Computed values

## Al2O3(0001) (α phase, clean surface), surface Al atom (bonded to 6 O; 0.7 Å below the adsorbate-free surface's top heavy atom) beside reacted Cl2 (split into Cl (on O) and Cl (on Al)), adsorbate coverage of 0.73 per nm²
PBEsol ΔSCF on r2SCAN+rVV10 geometries results
remark: its lab check passed, but had no case like this; other products may be lower
Al 2p3/2 binding energy shift relative to the substrate peak: 0.07 eV